r²SCAN+rVV10 run on bismuth oxyiodide (#129) finished: monolayer EA = 4.69 eV, layer thickness between outermost atomic planes = 6.14 Å, lattice strain on going from bulk to free-standing monolayer = 0.0 %, bulk layer spacing d = 9.24 Å, closest interlayer contact distance = 4.21 Å